First-principles data

A neutral As vacancy in InGa3P3As (Amm2) (32-atom cell, from the pure elements) was studied in HSE (remark: doubtful: it includes the strain energy of another functional's geometry), where its E_form equals 3.9 eV.
Within GGA-PBEsol, BaSrCrNbO6 (F-43m) (remark: not the ground state) is found to have an E_form of -2.9 eV atom⁻¹.
Within SCAN0, the neutral selenium self-interstitial (Se_i) in Ga8TeSe5S2 (P3m1) (48-atom supercell) is found to have a theoretical largest spacing between adjacent energy levels near the Fermi level of 2.284 eV and a theoretical E_gap (HOMO-LUMO) of 2.284 eV.
Within HSE, a neutral nickel-on-arsenic antisite (NiAs) (5-fold site) in Y2Ni4CuAs3 (P-4m2) (30-atom cell, chemical potentials of the pure elements) (remark: doubtful: it includes the strain energy of another functional's geometry) is found to have an E_form of 3.3 eV.
Neutral interstitial copper (Cu_i) in K2AcBiSe4 (P2/m) (32-atom cell, chemical potentials of the pure elements) was studied in TM (remark: doubtful: it includes the strain energy of another functional's geometry), where its E_form equals 1.4 eV.
Within r2SCAN+SOC, Pb substituting for In in La2Ir4InGa3 (P-4m2) (1 in 4) (remark: doubtful: it includes the strain energy of another functional's geometry) is found to have a substitutional energy of 0.8 eV.
InAlGa3BP6 (Cm) was studied in r²SCAN, where its directional harmonic mean hole mass ⟨1/mh*⟩⁻¹ equals 0.259 m_e and its E_mix (ref. InGa4BP6 and InAl4BP6, both Cm) equals -0.680 meV/atom.
Within r2SCAN+D3(BJ), the (11-20) facet of BaMgAsH (P3m1) (9.0 Å thick) is found to have a theoretical direct band gap of 2.226 eV.
Within r²SCAN, the (10-10) facet of ZrAu2Al (P63/mmc) (11.5 Å thick) is found to have a density of electronic states g(E) within roughly 0.2 eV on either side of the Fermi level of 0.512 states/eV per atom.
MnPdO4 (P21/c) was studied in BEEF-vdW, where its largest single-site spin moment (m_max) equals 2.534 μ_B.
The (001) surface of CdTe (P42/mnm) (11.5 Å film) was studied in HSE, where its theoretical direct band gap equals 2.121 eV. When bulk CdTe (cubic, F-43m) is measured, the band gap is 1.45 eV.
Within r²SCAN, a neutral carbon-site vacancy (VC) (site 3 of 3) in Zr8C3N5 (Cm) (48-atom cell, chemical potentials of the pure elements) is found to have an E_form of 1.7 eV.
Within r²SCAN, N substituting for O (site 1 of 4) in LiYbW2O8 (P2/c) (1 in 32) (remark: doubtful: it includes the strain energy of another functional's geometry) is found to have a substitutional energy of 5.8 eV.
The (110) facet of Ru2RhAl3 (P4/mmm) (8.4 Å thick) was studied in HSE, where its density of electronic states g(E) within roughly 0.2 eV on either side of the Fermi level equals 0.364 states/eV per atom.
The (10-10) facet of Cs2SnCl6 (P-3m1) (12.5 Å thick) was studied in r²SCAN, where its electron affinity equals 3.3 eV.
A neutral selenium-site vacancy (VSe) (site 3 of 4) in KCr5Se8 (C2/m) (28-atom supercell) was studied in r2SCAN+rVV10, where its total spin moment ms of the cell equals 32 μ_B and its largest single-site spin moment (m_max) equals 3.419 μ_B.